Within HSE06, the Sc_Hf-H_i complex in m-HfO2 (charge -1, spin 1/2, about C1 symmetry, nucleus: Hf with 7 O at 2.09 to 2.24 Å and 1 H at 2.35 Å, with the most spin) (remark: hardly checked against measurements for such a metal; this charge is never the stable one; the orbital term is left out, and may be large; the isotropic part lacks core polarization) is found to have an isotropic hyperfine coupling constant of ¹⁷⁷Hf of -22.6 MHz and a ¹⁷⁷Hf dipolar HFC A_dip (A∥ = A_iso + 2A_dip) of 5.54 MHz.